Formula & Case & Functional & Shortest chlorine–cobalt distance, from the molecule to the surface [angstrom] & Shortest molybdenum–cobalt distance, from the molecule to the surface [angstrom] & Precursor Mo height relative to the top of the undisturbed layer (highest heavy atom) [angstrom] & Q$_{Bader}$(adsorbate) [e] \\
\hline
bare Co(0001) & MoCl5 adsorbed on a full inhibitor layer of trimethoxy(propyl)silane (bound by Si(nPr)(OMe)3 → SiC6H15O3* + ½ H2; 1.4 per nm²), less one molecule per cell,, 1.47 nm² cell & r2SCAN+rVV10 & 2.36 & 2.57 & -1.8 & -1.59 \\